First-principles data

Ca2MnSi2O7 (space group P-42_1m, No. 113) by PBE+U → formation energy -3.19 eV atom⁻¹